DFT results

Calculations on CH2NC adsorbed on Ir(111) with rev-vdW-DF2 yield a shortest C-Ir distance (adsorbate C, surface Ir) of 2.04 angstrom, a longest C-N bond length in the adsorbate of 1.34 angstrom and a longest C-H bond length in the adsorbate of 1.10 angstrom.